Crystal; Symmetry; Case; Method; Mean outward displacement of first-shell atoms from the defect site [Å]; Maximum host-atom displacement [Å]
Mg3CdZn2O6; P3m1; neutral O vacancy (site 6 of 6), 36-atom cell; DFT (PBE); -0.112; 0.162
In4PAs3; Cmm2, no. 35; neutral P monovacancy (VP), supercell of 32 atoms; DFT (PBE); -0.130; 0.527
Na6GeSe; P-6m2, no. 187; neutral Na monovacancy (VNa) (11-fold site), supercell of 24 atoms; DFT (PBEsol); -0.281; 0.942
CsGaTe2; C2/c; neutral Te vacancy (site 5 of 5), 32-atom cell; DFT (PBEsol); -0.046; 0.563
Pb2SnTiO6; P4mm; neutral Pb vacancy, 40-atom cell; DFT (PBEsol); 0.186; 0.518
HfSnSe4; P-3m1, no. 164; neutral Hf monovacancy (VHf), supercell of 24 atoms; PBE+D3(BJ); -0.059; 0.090
HfMoCN; P3m1; neutral C-on-N antisite, 36-atom cell; DFT (PBEsol); 0.001; 0.009
MgCd2Zn3O6; P3m1; neutral Zn vacancy (site 3 of 3), 36-atom cell; DFT (PBE); 0.517; 0.643
BiSbS3; C2, no. 5; neutral Sb-on-Bi antisite defect (SbBi), supercell of 30 atoms; DFT (PBEsol); -0.021; 0.390
Mg3Zn3S5Se; P3m1; neutral Zn vacancy (site 2 of 3), 48-atom cell; DFT (PBEsol); 0.060; 0.172
Zr2Ti2CN3; R3m; neutral Ti vacancy (next to 6 N), 32-atom cell; r2SCAN meta-GGA; 0.115; 0.125
Ga7AlAs8; Cm, no. 8; neutral Ga monovacancy (VGa) (site 1 of 5), supercell of 32 atoms; DFT (PBE); -0.178; 0.234